Simulation summary

Formula, Case, Theory, Remark, Result
Cl-doped 2H-WS2 (P63/mmc) with 2.08% of S sites substituted (7.7×10²⁰ cm⁻³), "bulk layered crystal, periodic array of neutral dopants, at the undoped r2SCAN+rVV10 lattice, no spin-orbit coupling", r2SCAN on r2SCAN+rVV10 geometries, the same calculation in HSE06 missed its lab check, computed E_g(charged) − E_g(neutral) for the undoped host with as many extra electrons in jellium -0.003 eV
magnesium-doped InAs (F-43m) with a dopant concentration of 5.6×10²⁰ atoms/cm³ (3.12% of the indium replaced), "periodic array of neutral dopants, at the undoped r2SCAN+rVV10 lattice, no spin-orbit coupling", LAK on r2SCAN geometries, the same calculation in HSE06 missed its lab check, computed band gap change of the undoped host at the same hole concentration in a jellium background 0.005 eV; blue shift of the absorption edge of the undoped host at the same hole concentration in jellium 0.357 eV; conductivity effective mass of the undoped host with an equal hole concentration in jellium 0.492 m_e; unscreened plasma energy of the undoped host at the same hole concentration with a jellium background 1.25 eV